First-principles data

[DFT-HSE06] cesium trifluoromethanolate (space group P2_1/c): angle between the a and c axes of the conventional cell = 91.15 °